{"compound": "hexagonal Y2MgSe4", "space_group": "P-6m2, no. 187", "method": "GW (G0W0 from PBEsol)", "calculated band-gap energy [eV]": 2.80}